{"compound": "Al1 La2 Pb1", "space_group": "#38", "method": "MS0", "density of states within about 0.2 eV of the Fermi energy [states/eV per atom]": 0.951, "average electron speed at the Fermi level [10⁵ m/s]": 2.391}